Calculated properties

Calculations on Au substituting for Ag in MgAg2Al (space group Fm-3m) (1 in 16) with GGA-PBE yield an average DOS within approximately ±0.4 eV of the Fermi level of 0.241 states/eV per atom.
Calculations on SbNiO₃ (space group R3) with r2SCAN meta-GGA yield a calculated maximum gap around the Fermi energy of 1.596 eV and a calculated E_gap (HOMO-LUMO) of 1.596 eV.
Calculations on neutral Si on the Ge site (site 1 of 3) in Si₂CGe (space group P3m1) (36-site supercell, all Δμ = 0 relative to the elemental phases) with PET-OMAD-S (machine-learned potential) yield a ΔE_f of -0.24 eV.
Calculations on a Mo substitutional on Nb in TaNbO₅ (space group Pm) (on 1 of 4 sublattice sites) with optB88-vdW (remark: doubtful: the moment doesn't fit the electron count, so bands are partly filled on this k-mesh) yield a total magnetization of the cell of 0.778 Bohr magnetons and a largest atomic spin magnetic moment of 0.550 Bohr magnetons.